Calculated properties

vdW-DF-cx predicts that Al2 Mg6 Sr1 (space group P4/mmm, #123) (+1.5% biaxial strain in the (001) plane, other dimensions held) (remark: doubtful) has a density of states within about 0.2 eV of the Fermi level of 0.393 states/eV per atom.

r²SCAN predicts that Sb1 Ti2 (space group Pnma, #62) has a volume of 18.8 Å³/atom.

N12 gives Ag1 Hf1 Zr1 (space group P4/nmm, #129) a volume of 20.5 Å³/atom.

MACE-MPA-0 (machine-learned potential) gives AuAl8 (space group I4/mmm) a shear modulus (Hill average) of 19.48 GPa, a Young's modulus (Hill average) of 54.34 GPa, an elastic constant C11 of 111.7 GPa, an elastic constant C12 of 77.54 GPa, an elastic constant C13 of 69.35 GPa and an elastic constant C33 of 119.3 GPa.